Calculated properties

r2SCAN gives monoclinic LaTaO4 in C2/c, #15 (600 K) a cubic-to-harmonic force ratio in percent at classical thermal displacements of 20, a four-phonon percentage of the total scattering rate of heat-carrying phonons of 14 and a coherences' conductivity κC as a percentage of total lattice thermal conductivity of 26.

r2SCAN predicts that β-MoSi2 in P6_222, #180 has an a-axis thermal pressure coefficient at 300 K of 4.8 MPa/K, a compressive thermal stress along b per unit temperature rise in a fixed cell at 300 K of 4.8 MPa/K and a thermal pressure slope ∂Pth/∂T along c at 300 K of 4.3 MPa/K.

r2SCAN + SOC predicts that holes in Ta2O5 in Pmmn has a S at carrier concentration 1e+18 cm⁻³ and T = 300 K of 667 uV/K, a S at carrier concentration 1e+19 cm⁻³ and T = 300 K of 469 uV/K, a S at carrier concentration 1e+20 cm⁻³ and T = 300 K of 271 uV/K and a S at carrier concentration 1e+21 cm⁻³ and T = 300 K of 101 uV/K.

r2SCAN + SOC predicts that hole carriers in hexagonal ordered In0.25Al0.75Te in P6_3mc, #186 (remark: The undoped crystal's own electrons and holes change the coefficient by 10 μV/K or more up to 10¹⁸ per cm³ at 900 K, and the second set's often at heavier doping and lower temperature too. Those values hang on the gap, and on giving electrons and holes the same relaxation time. r2SCAN usually makes a gap too narrow. HSE06 gives these bands a gap of 1.27 eV) has a S at carrier concentration 1e+18 cm⁻³ and T = 900 K of 491 uV/K, a S at carrier concentration 1e+19 cm⁻³ and T = 900 K of 345 uV/K, a S at carrier concentration 1e+20 cm⁻³ and T = 900 K of 163 uV/K and a S at carrier concentration 1e+21 cm⁻³ and T = 900 K of 46 uV/K.